Relaxed structures from a DFT study of interstitial W in Al8SbAs7 (F-43m)

They can include metastable forms and reference structures, such as a clean host or a free molecule. Learned potentials proposed many of the starting structures, and made any amorphous part.

A periodic cell (Al32As28Sb4W, charge +4), relaxed in DD-RSH-CAM:
65
Lattice="0 11.485 0 -11.485 0 0 0 0 11.485" pbc="T T T"
As -5.736 0.001 0.031
As -2.863 2.865 0
As -11.48 5.745 0.031
Sb -5.76 5.721 0.032
As -8.616 8.618 0
Al -4.266 1.419 1.414
Al -1.414 4.266 1.41
Al -10.062 7.215 1.414
Al -7.215 10.068 1.41
Al -10.003 1.479 1.505
Al -1.471 10.01 1.492
Al -7.458 4.023 1.602
Al -4.034 7.447 1.611
W -5.746 5.735 2.589
As -8.606 0.002 2.873
As -2.866 0.002 2.865
As -11.479 2.876 2.873
As -5.676 2.929 2.894
As -2.926 5.659 2.904
As -8.552 5.805 2.894
As -11.479 8.615 2.865
As -5.823 8.555 2.904
Al -1.504 7.266 4.246
Al -4.215 9.977 4.246
Al -1.401 1.403 4.306
Al -7.263 1.508 4.265
Al -9.973 4.218 4.265
Al -10.078 10.081 4.306
Al -4.213 4.216 4.461
Al -7.265 7.269 4.462
As -5.738 5.743 5.688
Sb -0.002 5.747 5.703
As -2.857 8.624 5.741
Sb -5.734 11.479 5.703
As -11.48 0.002 5.755
As -2.807 2.795 5.808
As -8.626 2.856 5.76
As -8.686 8.675 5.808
Al -7.195 4.287 7.143
Al -4.284 7.197 7.136
Al -10.061 1.421 7.187
Al -4.256 1.451 7.25
Al -1.457 4.251 7.243
Al -7.231 10.025 7.244
Al -1.424 10.058 7.169
Al -10.03 7.226 7.25
As -8.602 0.02 8.62
As -11.462 2.88 8.619
As -5.761 2.878 8.602
As -8.603 5.721 8.602
As -2.866 5.778 8.594
As -5.704 8.615 8.594
As -0.018 8.614 8.616
As -2.868 11.463 8.616
Al -1.48 1.484 9.947
Al -4.155 4.175 9.889
Al -7.307 7.326 9.889
Al -9.998 10.002 9.947
Al -7.144 1.4 10.046
Al -10.082 4.338 10.046
Al -1.397 7.154 10.048
Al -4.328 10.084 10.048
As -8.646 2.836 11.405
As -2.834 8.647 11.416
Sb -11.475 0.006 11.474

A periodic cell (Al32As28Sb4W, charge +1, net moment 1 μB), relaxed in HSE06:
65
Lattice="0 11.485 0 -11.485 0 0 0 0 11.485" pbc="T T T"
As -2.843 2.847 0
As -11.469 5.726 0.014
Sb -5.739 5.715 0.035
As -8.603 8.607 0.002
As -5.726 11.469 0.014
Al -4.281 1.427 1.42
Al -7.322 4.129 1.448
Al -1.423 4.277 1.424
Al -10.026 7.171 1.421
Al -7.176 10.031 1.424
Al -9.994 1.459 1.487
Al -4.142 7.313 1.457
Al -1.465 9.989 1.488
As -11.466 2.857 2.867
As -5.723 2.889 2.854
As -8.562 5.729 2.854
W -5.719 5.732 2.887
As -2.877 5.724 2.859
As -11.469 8.591 2.864
As -5.729 8.575 2.858
As -8.595 11.472 2.867
As -2.862 11.469 2.864
Al -7.234 1.497 4.249
Al -9.952 4.216 4.246
Al -1.405 1.399 4.29
Al -1.495 7.234 4.253
Al -10.053 10.047 4.29
Al -4.217 9.954 4.25
Al -4.239 4.247 4.397
Al -7.204 7.213 4.398
Sb -11.466 5.723 5.712
As -11.468 11.469 5.735
Sb -5.726 11.468 5.712
As -8.606 2.846 5.759
As -2.826 2.814 5.757
As -5.72 5.734 5.769
As -8.637 8.626 5.758
As -2.844 8.608 5.758
Al -10.047 1.406 7.178
Al -4.253 1.466 7.237
Al -1.473 4.246 7.23
Al -7.172 4.277 7.175
Al -9.989 7.202 7.239
Al -4.274 7.177 7.177
Al -7.208 9.981 7.232
Al -1.407 10.045 7.178
As -11.469 2.861 8.601
As -5.732 2.863 8.621
As -8.588 5.72 8.618
As -2.862 5.729 8.619
As -11.471 8.595 8.606
As -5.723 8.59 8.617
As -8.593 11.469 8.602
As -2.859 11.467 8.605
Al -7.147 1.391 10.037
Al -1.475 1.476 9.976
Al -4.223 4.22 10.012
Al -10.061 4.307 10.036
Al -1.397 7.144 10.039
Al -7.232 7.229 10.011
Al -9.974 9.974 9.977
Al -4.31 10.056 10.037
As -8.642 2.811 11.418
As -2.817 8.636 11.424
Sb -11.469 11.466 11.46

A periodic cell (Al32As28Sb4W, charge +1, net moment 1 μB), relaxed in DD-RSH-CAM:
65
Lattice="0 11.485 0 -11.485 0 0 0 0 11.485" pbc="T T T"
As -2.843 2.848 0
As -11.469 5.726 0.015
Sb -5.739 5.714 0.033
As -8.603 8.607 0.003
As -5.726 11.469 0.015
Al -4.281 1.427 1.422
Al -7.322 4.129 1.446
Al -1.423 4.277 1.425
Al -10.026 7.171 1.422
Al -7.175 10.03 1.425
Al -9.994 1.46 1.488
Al -4.141 7.313 1.455
Al -1.465 9.989 1.488
As -11.466 2.858 2.867
As -5.722 2.891 2.855
As -8.56 5.73 2.854
W -5.719 5.732 2.887
As -2.88 5.723 2.859
As -11.469 8.59 2.864
As -5.731 8.573 2.858
As -8.595 11.472 2.868
As -2.863 11.469 2.864
Al -7.233 1.498 4.248
Al -9.951 4.217 4.245
Al -4.217 9.953 4.249
Al -1.405 1.399 4.29
Al -1.496 7.234 4.251
Al -10.053 10.047 4.29
Al -4.239 4.246 4.398
Al -7.205 7.213 4.399
Sb -11.466 5.723 5.711
As -11.468 11.469 5.735
Sb -5.726 11.468 5.711
As -8.605 2.846 5.759
As -2.825 2.813 5.757
As -5.72 5.734 5.768
As -8.637 8.626 5.758
As -2.844 8.608 5.758
Al -10.046 1.406 7.178
Al -4.253 1.466 7.238
Al -1.473 4.246 7.23
Al -7.172 4.278 7.175
Al -9.989 7.202 7.239
Al -4.275 7.176 7.177
Al -7.208 9.981 7.232
Al -1.408 10.045 7.178
As -11.469 2.862 8.601
As -5.732 2.863 8.621
As -8.588 5.72 8.618
As -2.861 5.729 8.619
As -11.471 8.595 8.606
As -5.723 8.59 8.616
As -8.593 11.469 8.602
As -2.859 11.467 8.605
Al -7.146 1.391 10.038
Al -1.476 1.477 9.976
Al -4.223 4.22 10.012
Al -10.061 4.308 10.037
Al -1.397 7.144 10.039
Al -7.232 7.23 10.01
Al -9.973 9.973 9.977
Al -4.31 10.056 10.037
As -8.643 2.81 11.417
As -2.816 8.637 11.423
Sb -11.469 11.466 11.459
